Computed values

At the rev-vdW-DF2 level, O adlayer on the Ir(211) surface (simulation cell of 1.09 nm² in the surface plane) shows a work function Φ at 14.6 nm⁻² of 7.11 eV, a mean Bader charge per adsorbate at 14.6 per nm² of -0.69 e, a work function Φ at 16.4 nm⁻² of 7.49 eV and a mean Bader charge per adsorbate at 16.4 per nm² of -0.68 e. According to RPBE on rescaled r²SCAN geometries, a free-standing 0.46 nm diameter [100] nanowire of RhSi (P2$_{1}$3) (6 atoms per unit cell, composition Rh$_{3}$Si$_{3}$) (remark: this method missed its lab check on elements' work functions; partly reconstructed from the ideal cut) has a workfunction ϕ of 4.36 eV. At the RPBE on rescaled r²SCAN geometries level, a free-standing 0.73 nm thick (11-20) film of WC (P-6m2) (5 atomic layers) (remark: this method missed its lab check on elements' work functions) shows a workfunction ϕ of 4.52 eV. According to rev-vdW-DF2, layer of N adatoms on the Si-terminated (111) surface of NiSi$_{2}$ (simulation cell of 1.15 nm² in the surface plane) has a work function Φ at 0.9 nm⁻² of 4.94 eV and a mean Bader charge per adsorbate at 0.9 per nm² of -1.83 e.